{"compound": "YSbO4", "space_group": "Cmmm", "method": "HSE", "calculated VBM–CBM gap [eV]": 3.05}
{"compound": "ordered Ta0.5Nb0.5W0.5Mo0.5", "space_group": "I4/mmm", "system": "-1.5% biaxial strain in the (001) plane", "method": "DFT-LDA", "calculated VBM–CBM gap [eV]": 0.00}
{"compound": "Hf4ZnAlN2", "space_group": "P-6m2", "method": "HISS+SOC", "calculated VBM–CBM gap [eV]": 0.00}
{"compound": "Sr6HfO8", "space_group": "Fm-3m", "method": "HSE", "calculated VBM–CBM gap [eV]": 5.14}
{"compound": "Pb4Cd2Se5Te", "space_group": "P-3m1", "system": "-0.75% biaxial strain in the (0001) plane", "method": "DSH", "calculated VBM–CBM gap [eV]": 0.65}
{"compound": "Ag4TiS4", "space_group": "I-42m", "system": "on the lattice of Ag4TiSe4", "method": "HSE", "calculated VBM–CBM gap [eV]": 2.20}
{"compound": "Rb2Cd2OSe2", "space_group": "C2/m", "method": "GGA-PBEsol", "calculated VBM–CBM gap [eV]": 1.32}
{"compound": "ordered Ba0.5Sr0.5FeS3", "space_group": "Fm-3m", "method": "HSE12s", "calculated VBM–CBM gap [eV]": 0.00}
{"compound": "ordered Al0.5Ga1.5Te3", "space_group": "P1", "method": "TPSSh", "calculated VBM–CBM gap [eV]": 0.87}
{"compound": "AlB4N5", "space_group": "I-4", "system": "+4.5% biaxial strain in the (001) plane", "method": "DSH", "calculated VBM–CBM gap [eV]": 5.26}
{"compound": "half-Heusler HfPdSn", "space_group": "F-43m", "system": "at 1 GPa", "method": "r2SCANh", "calculated VBM–CBM gap [eV]": 0.82}
{"compound": "CdInAlSe3Te", "space_group": "P1", "system": "+3.6% uniaxial strain along [100]", "method": "r²SCAN", "calculated VBM–CBM gap [eV]": 1.76}